PET-OMAD-S (machine-learned potential) gives orthorhombic Y2ScGaN4 (Cmmm, No. 65) a bulk modulus B of 166 GPa.
HSE06 predicts that WRu3NiSi5 (P4mm) has an atomic volume of 12 A^3/atom.